Computed values

DFT-PBEsol run on Pd diffusion along the Σ7 (21-30)[0001] symmetric tilt grain boundary in hcp Ru (remark: the same calculation in r2SCAN missed its lab check) finished: vacancy-mediated migration barrier of substitutional Pd on Ru sites along [0001], as an Pd–vacancy pair = 1.95 eV, vacancy-mediated migration barrier of substitutional Pd on Ru sites along [4-510], as an Pd–vacancy pair = 2.88 eV, migration energy of the Pd interstitial or interstitialcy along [0001] = 2.00 eV
optB88-vdW//rev-vdW-DF2 run on reaction Co(acac)2* → Co(CH3C(O)CHC(CH2)O)(acac)* + H* on Co/Si-terminated CoSi(100) precovered with 14.1 Si per nm², 1.56 nm² cell, acac: acetylacetonate (remark: the same calculation in rev-vdW-DF2 missed its lab check on clean surfaces' barriers; the surface itself rearranges) finished: transition-state energy relative to the gas-phase reactant = -1.31 eV, coverage-induced shift of the transition-state energy from its clean-surface value, both relative to the gas phase = 1.01 eV
one-shot HSE06 on r2SCAN+rVV10 orbitals and geometries run on a free-standing (001) film of 6 cation layers cut from polar orthorhombic (Pca21) HfO2, polar axis c, 1×2 cell, with 1 × (F⁻ added on the positive face and O replaced by F on the negative face) per 52 Å² cell (remark: not checked against measurements; the k-mesh can miss a band edge) finished: electron affinity of the negative polar surface = 3.06 eV
HSE06 on r2SCAN geometries run on amorphous InGaZnO_x (In/Ga/Zn molar ratio 2/1/3), O atom (bonded to 2 In and 2 Zn; 3.07 Å from the defect) at an O vacancy (charge 0; the missing O was bonded to 1 Ga and 3 Zn; nearest metals Ga at 1.6 Å, Zn at 1.7 Å, Zn at 1.9 Å, Zn at 2.4 Å and Zn at 3.4 Å) (remark: such values missed their lab check; a learned potential made the glass) finished: nuclear quadrupole coupling constant C_Q of ¹⁷O = 2.63 MHz
r2SCAN+rVV10 run on shorted TiN/KNbO3/TiN ferroelectric capacitor (tetragonal P4mm film, all layers (001)-oriented), 17 cation planes thick, ending in KO, rock-salt TiN strained to fit the film, started as one domain, polarity named as it started, planes counted from the interface that the polarization points away from (remark: not checked against measurements; the electrode is strained by up to 6.0%; the film split into two opposed domains, so its polarization and field are only means) finished: out-of-plane polar offset Δz(cation–anion) at cation plane 7 = 0.07 Å, out-of-plane polar offset Δz(cation–anion) at cation plane 8 = 0.08 Å, out-of-plane polar offset Δz(cation–anion) at cation plane 9 = 0.03 Å, out-of-plane polar offset Δz(cation–anion) at cation plane 10 = 0.00 Å, out-of-plane polar offset Δz(cation–anion) at cation plane 11 = -0.03 Å, out-of-plane polar offset Δz(cation–anion) at cation plane 12 = -0.08 Å
optB88-vdW//rev-vdW-DF2 run on reaction Si3H8* → SiH3SiH2* + SiH3* on Si-terminated IrSi(011) (axes b < a < c) precovered with 2.5 CH2CHCH2 per nm², lateral cell area: 1.57 nm² (remark: the same calculation in rev-vdW-DF2 missed its lab check on clean surfaces' barriers; it may split as it lands; the layer rearranges into a higher form than its reference, and a lower one may exist; the path may rise further; only an estimate, as no saddle converged; further bonds break past the saddle) finished: activation barrier relative to the adsorbed reactant = 1.08 eV
optB88-vdW//rev-vdW-DF2 run on the reaction Ir(CH2CHCH2)3* → Ir(CH2CHCH2)2(CH2CHCH)* + H* on Ir(211) precovered with 5.5 H per nm², 1.82 nm² cell (remark: the same calculation in rev-vdW-DF2 missed its lab check on clean surfaces' barriers; the barrier may be too high, as the path starts above the reactants' lowest state; any barrier to entering the layer is left out) finished: transition-state energy relative to the gas-phase reactant = -2.75 eV
r2SCAN ΔSCF on r2SCAN+rVV10 geometries run on hydroxylated cubic bixbyite In2O3(111) (3.4 bridging OH/nm²), Zr atom (in C9H17N2Zr; bonded to 2 N and 5 C, and to O of the surface) of the adsorbed product of the step O-H* + ZrCp(NMe2)3 → O-Zr(C5H5)(NMe2)2* + HNMe2, coverage 0.56 × 10¹⁴ cm⁻² (remark: not checked against measurements; the product may have lower forms; less sure for a transition metal in a compound) finished: Zr 3d5/2 core-level binding-energy shift relative to Zr bonded to 3 N and 5 C in gaseous ZrCp(NMe2)3 = -0.02 eV, initial-state part of the Zr 3d5/2 shift (relative to Zr bonded to 3 N and 5 C in gaseous ZrCp(NMe2)3) = 0.75 eV, final-state (screening) part of the Zr 3d5/2 shift (relative to Zr bonded to 3 N and 5 C in gaseous ZrCp(NMe2)3) = -0.77 eV
DFT-r2SCAN run on interstitial H near the interface of Si3N4 on GaN(1-100), 2.2 Å into the GaN from interface 2, bonded to 1 N at charge +1, bonded to 3 Ga at charge -1 (remark: one site in one model; a metastable level in HSE06; its rebonding leaves an atom further out short of a bond; the defect moves or rebonds away from this site; the H stays a proton, with its electrons on the stack's own atoms; the same calculation in HSE06 missed its lab check) finished: energy of the 0/-1 transition level relative to the valence-band edge of GaN = 2.15 eV
LC-ωPBE-D3(BJ)/SMD//B3LYP-D4 run on the aqueous cleavage of the Si-N bond of Si(OSiH3)(NH2)2-NHSiH3 (a cluster model of silicon oxynitride) by H3PO4 with H3O⁺, 3 further explicit waters, etchant at 1 mol/L, its parts already together, associative path (remark: this method missed its lab check) finished: ΔG(INT6) vs. separated reactants (adduct, 25 °C) = -119.5 kJ/mol, Gibbs energy of the seventh transition state relative to the separated reactants, Si-N breaks, 25 °C = -77.2 kJ/mol, Gibbs free energy of the product complex relative to the separated reactants at 25 °C = -127.4 kJ/mol
rev-vdW-DF2 run on CO occupying one S site in an unsupported 1T-phase HfS2 monolayer (remark: the same atoms are lower as another defect; a lower bound, as the guest's own compounds aren't counted; not checked against measurements) finished: charge-neutral formation energy, Hf-rich limit, C from graphite, O from the O2 molecule = -1.10 eV, charge-neutral formation energy, S-rich limit, C from graphite, O from the O2 molecule = 1.25 eV
HSE06 on r2SCAN+rVV10 geometries run on an α-In2Se3-type monolayer of GaInTe3 (Te-Ga-Te-In-Te from the bottom), relaxed from a polar start, fourfold metal below and sixfold above (remark: not checked against measurements) finished: top of the valence band at 0.27 of the distance from Γ to M referred to the vacuum level above = -5.786 eV, conduction band minimum at Γ relative to the top vacuum level = -4.997 eV
LAK on r2SCAN geometries run on amorphous In-Zn mixed oxide with a molar In-to-Zn ratio of 1:1, O atom (bonded to 2 In and 2 Zn; 2.50 Å from the defect) at an O vacancy holding two H (charge 0; as two H on metals; the missing O was bonded to 3 In and 1 Zn; nearest metals Zn at 1.9 Å, In at 2.1 Å, In at 2.2 Å, In at 2.8 Å and In at 3.0 Å) (remark: such values missed their lab check; a learned potential made the glass; the sign means little, as η is near 1) finished: nuclear quadrupole coupling constant C_Q of ¹⁷O = 1.99 MHz
PBEsol on HSE06 geometries run on GaN (gallium nitride), complex of substitutional scandium on the gallium site and a missing gallium atom, charge 0, spin 3/2, about Cs symmetry, nucleus: Ga with 4 N at 1.93 to 1.95 Å, 1.93 Å from the atom with the most spin, mean of 2 alike (remark: the isotropic part lacks core polarization) finished: Fermi contact term for ⁶⁹Ga = -28.6 MHz, axial hyperfine coupling constant b of ⁶⁹Ga (with A∥ = a + 2b) = 0.05 MHz
DFT-HSE06 run on m-zirconia, complex of substitutional tantalum on the zirconium site and hydrogen at an interstitial site, -1 charge state, S = 1/2, symmetry close to C1 finished: net spin magnetization summed over all H sites = 0.00 electrons, net spin magnetization summed over all O sites = 0.22 electrons, net spin magnetization summed over all Ta sites = 0.68 electrons, net spin magnetization summed over all Zr sites = 0.09 electrons
HSE06 on r2SCAN geometries run on amorphous InGaZnO_x (In/Ga/Zn molar ratio 1/2/1), 18 In atoms, defect-free, melt-quenched sample 6 (remark: such values missed their lab check, which had only other elements; a learned potential made the glass) finished: all-site mean magnitude of C_Q (e²qQ/h) for ¹¹⁵In = 229 MHz, ¹¹⁵In QCC C_Q (mean magnitude over the 8 atoms with an oxygen coordination number of 5) = 233 MHz, ¹¹⁵In QCC C_Q (mean magnitude over the 9 atoms with an oxygen coordination number of 6) = 229 MHz
PBEsol ΔSCF on r2SCAN+rVV10 geometries run on clean AlN(10-10), surface Al atom (bonded to 3 N, and to C of the adsorbate; 0.2 Å above the adsorbate-free surface's top heavy atom) beside reacted GaEt3 (split into C4H10Ga (on Al and N) and C2H5 (on Al)), coverage 1.08 × 10¹⁴ cm⁻² (remark: its lab check passed, but had no case like this; other products may be lower) finished: Al 2p3/2 binding energy shift relative to the substrate peak = -0.59 eV
PBEsol on HSE06 geometries run on diamond-cubic Ge (Fd-3m), Mg on Ge's site, at the measured lattice, charge -1, spin 1/2, about Cs symmetry, nucleus: Mg with 4 Ge at 2.51 to 2.57 Å, part of the defect, 2.57 Å from the atom with the most spin (remark: not fully relaxed; probably depends on the cell's size; sensitive to the k-mesh; the isotropic part lacks core polarization) finished: isotropic part of the ²⁵Mg hyperfine tensor = -0.46 MHz, ²⁵Mg axial hyperfine parameter b (A∥ = a + 2b) = -1.32 MHz
PBEsol (partly with r2SCAN force constants) + T-matrix and Boltzmann transport run on 3C-silicon carbide (F-43m, No. 216), substitutional copper on the silicon site, net charge: -1, unpaired electrons: 2, free-carrier scattering omitted (remark: the same calculation in r2SCAN missed its lab check on dopants that give free carriers; the defect's scattering is probably a little low; leaves out scattering by the defect's spin or reorientation; may not be converged in the phonon mesh; rough, as it's largely extrapolated to long waves; rough, as its electronic state depends on the k-points; sensitive to a small gap between the defect's levels) finished: phonon heat conductivity for 1 × 10²¹ defects per cubic centimeter at 300 K = 24.2 W m-1 K-1
HISS run on regular As–As bond with an extra N near the interface of As-terminated In0.5Ga0.5As(001) capped by Al2O3, 1.2 Å below the upper Al2O3/As-terminated In0.5Ga0.5As(001) interface (interface 1), in the In0.5Ga0.5As (remark: one site in one model; shallow levels aren't counted; includes a wider rearrangement of the stack) finished: preferred charge state in the p-type limit (Fermi level at the In0.5Ga0.5As VBM) = 1 e, favored charge state under n-type-limit conditions, EF = EC of In0.5Ga0.5As = -1 e
DFT-r2SCAN run on cubic scandium oxide (Ia-3, No. 206), tungsten at an interstitial site, most stable configuration on the diffusion path (remark: the supercell may bias an open shell's anisotropy; not checked against measurements) finished: lowest principal value of the defect elastic dipole, q = +2, Fermi energy at the valence-band maximum (expansion positive) = 13.7 eV, intermediate principal value of the elastic dipole tensor (positive = expansive) for charge state +2, Fermi level at the VBM = 16.3 eV, highest principal component of the elastic dipole tensor, P_max (charge state +2, Fermi level at the valence band maximum, positive for expansion of the host) = 17.9 eV
DFT-r2SCAN run on zinc-blende SiGe, complex of substitutional boron on the germanium site and a missing silicon atom, an ordered alloy, charge 0, C3v symmetry, local vibrational mode: the 2nd highest of 3, in a phonon gap (remark: its lab check passed, but had no case like this; a nearby empty level may soften the modes too much; may depend on the cell's size and k-points) finished: ¹¹B→¹⁰B isotope shift of the harmonic frequency for the defect's B atom = 5.1 cm-1
DFT-r2SCAN run on bulk GaP (F-43m) in which 1.56% of the gallium sites are occupied by carbon (impurity density 3.9×10²⁰ cm⁻³), periodic impurity array (q = 0), undoped r2SCAN latt. params., site sym. -43m (remark: not checked against measurements) finished: average C nearest-neighbor distance = 2.034 Å, displacement of the C atom from its ideal lattice site = 0.00 Å, avg. NN bond length of the replaced host atom (undoped) = 2.361 Å
r2SCAN + one-dimensional multiphonon theory with HSE06 coupling run on theta-alumina (C2/m, No. 12), hydrogen at an interstitial site, M_tot = 1 μ_B at q = 0, M_tot = 0 μ_B at q = -1 (remark: one charge is never the lowest (negative U); from an extrapolated curve; such values missed their lab check badly, and real capture can be far faster) finished: direct multiphonon electron capture cross-section at 300 K, charge state 0 = 3.4e-14 cm²
RPBE on r2SCAN+rVV10 geometries run on a shorted capacitor of polar (Pca21) Hf0.5Zr0.5O2 (001) between W(110) electrodes, 8 cation planes thick, ordered alloy, bcc W strained to fit the film, abrupt single-domain model, polarization counted from cubic fluorite, with La in place of all the outermost cations and 1/2 O removed for each outermost cation at its top interface, at the bottom electrode (remark: the same calculation in r2SCAN+rVV10 missed its lab check; includes any change in the interface's bonding) finished: ΔφBn on switching P from pointing toward the electrode to pointing away from it = -0.45 eV
HSE06 on r2SCAN geometries run on excess Ti atom in non-crystalline La2O3, defect charge +4, ensemble average over cells (remark: not checked against measurements; a learned potential made the glass; a saddle is unconfirmed; a lower path may be missing; the glass settles at the lowest site, which raises the barrier) finished: activation barrier for moving 10 Å from the ground-state site = 8.54 eV
G0W0 from r2SCAN + r2SCAN relaxation energies run on luzonite Ga3AlAs4 (P-43m), Mo on Al's site, an ordered alloy (remark: less sure for a partly filled d or f shell; not converged with the cell's size; not checked against measurements) finished: ε(0/-) − Ev = 1.41 eV
PW6B95-D3(BJ)//ωB97X-D3(BJ) run on reactant complex (RC) for the ligand-exchange reaction WH3Cl3 + BH3 → WH4Cl2 + BH2Cl in the gas phase, 2S+1 = 1 (remark: not checked against measurements) finished: H(298 K) − ΣH(free reactants, 298 K) = -87.3 kJ/mol
DFT-r2SCAN run on cubic Ni3Si (trinickel silicide) (Pm-3m, No. 221), cadmium diffusing interstitially finished: QTAIM charge of Cd in the ground-state configuration = 0.29 e, magnetic moment of the cadmium atom in the minimum-energy configuration = 0.01 μ_B, defect relaxation volume in the ground state = 27.7 Å³, closest Cd-Ni contact in the lowest-energy structure = 2.55 Å, closest Cd-Si contact in the lowest-energy structure = 2.68 Å
PW6B95-D3(BJ)//ωB97X-D3(BJ) run on the gas-phase protolysis MoO(CH3O)3Cl + CH3OH → MoO(CH3O)4 + HCl (remark: the same calculation in ωB97M-V missed its lab check on transition metals' reaction enthalpies) finished: H(products) − H(reactants) at 298 K = 28.9 kJ/mol
HSE06 on r2SCAN geometries run on amorphous Ga-Zn mixed oxide with a molar Ga-to-Zn ratio of 1:2, Zn atom (bonded to 4 O at 1.95 to 2.12 Å), defect-free, melt-quenched sample 5 (remark: such values missed their lab check; a learned potential made the glass) finished: C_Q (e²qQ/h) of ⁶⁷Zn = 24.6 MHz
G0W0@ωB97X-D3(BJ)//ωB97X-D3(BJ) run on gaseous SiMe2F, name: fluorodimethylsilicon (remark: not checked against measurements) finished: vertical ionization energy from occupied level 13 (counted from the HOMO, degenerate levels as one) = 15.7 eV, vertical ionization energy from occupied level 14 (counted from the HOMO, degenerate levels as one) = 17.8 eV, vertical ionization energy from occupied level 15 (counted from the HOMO, degenerate levels as one) = 22.6 eV, vertical ionization energy from occupied level 16 (counted from the HOMO, degenerate levels as one) = 23.2 eV, vertical ionization energy from occupied level 17 (counted from the HOMO, degenerate levels as one) = 36.6 eV